{"formula": "monoclinic HfO2", "sg": "P21/c", "case": "Sc on Hf's site next to interstitial Cu, net spin 1 μB at charge -1 and 0 μB at charge -2", "xc": "hybrid DFT (HSE06)", "remark": "one charge is never the lowest (negative U); the host also self-traps holes; such energies were too low in their lab check", "vertical emission energy if radiative (hole capture at charge -2) [eV]": 3.91}
{"formula": "hafnon (hafnium orthosilicate)", "case": "Hf-site Cu, total magnetic moment 4 μB for q = +1 and 3 μB for q = 0", "xc": "hybrid DFT (HSE06)", "remark": "the same atoms are lower as another defect; the spin is unsure; such energies were too low in their lab check", "vertical emission energy if radiative (electron capture at charge +1) [eV]": 5.56, "vertical photoionization energy (hole release from charge +1) [eV]": 1.69}
{"formula": "diamond cubic Si", "sg": "Fd-3m", "case": "Zn on Si's site next to interstitial Si, net spin 1 μB at charge +1 and 0 μB at charge 0", "xc": "HISS", "remark": "it has rearranged away from the named sites; such values missed their lab check", "vertical emission energy if radiative (electron capture at charge +1) [eV]": 0.44, "vertical photoionization energy (electron release from charge 0) [eV]": 0.46, "vertical emission energy if radiative (hole capture at charge 0) [eV]": 0.96, "vertical photoionization energy (hole release from charge +1) [eV]": 0.98}
{"formula": "diamond (carbon)", "case": "substitutional Ir dopant, total magnetic moment 0 μB for q = +1 and 1 μB for q = 0", "xc": "DFT (r2SCAN)", "remark": "such energies were too low in their lab check", "vertical emission energy if radiative (electron capture at charge +1) [eV]": 1.41, "vertical photoionization energy (electron release from charge 0) [eV]": 1.96, "vertical emission energy if radiative (hole capture at charge 0) [eV]": 2.40, "vertical photoionization energy (hole release from charge +1) [eV]": 2.95}
{"formula": "beta-Ga2O3", "sg": "C2/m", "case": "C on O's site next to interstitial H, on the O site with 3 Ga neighbours at a mean 1.91 Å, net spin 1 μB at charge 0 and 0 μB at charge -1", "xc": "hybrid DFT (HSE06)", "remark": "one charge is never the lowest (negative U); such energies were too low in their lab check", "vertical emission energy if radiative (electron capture at charge 0) [eV]": 0.60, "vertical photoionization energy (electron release from charge -1) [eV]": 2.84}
{"formula": "c-indium sesquioxide", "case": "interstitial N, total magnetic moment 1 μB for q = +4 and 0 μB for q = +3, metastable configuration at q = +3", "xc": "hybrid DFT (HSE06)", "remark": "the same atoms are lower as another defect; such energies were too low in their lab check", "vertical emission energy if radiative (electron capture at charge +4) [eV]": 0.42}
{"formula": "hexagonal La2O3", "sg": "P-3m1", "case": "C on La's site, net spin 2 μB at charge -3 and 1 μB at charge -4", "xc": "hybrid DFT (HSE06)", "remark": "the same atoms are lower as another defect; the host also self-traps holes; such energies were too low in their lab check", "vertical emission energy if radiative (hole capture at charge -4) [eV]": 3.23}
{"formula": "α-aluminium oxide", "case": "interstitial Cu, total magnetic moment 2 μB for q = +3 and 1 μB for q = +2", "xc": "HISS", "remark": "such values missed their lab check", "vertical emission energy if radiative (electron capture at charge +3) [eV]": 6.95, "vertical photoionization energy (hole release from charge +3) [eV]": 2.50}